First-principles data

tetragonal ordered Ba₀.₅Ca₀.₅Si₂ (space group I-4m2, #119) was studied in r2SCAN+SOC, where its electronic DOS in a window of about ±0.2 eV centered on the Fermi energy equals 0.294 states/eV per atom.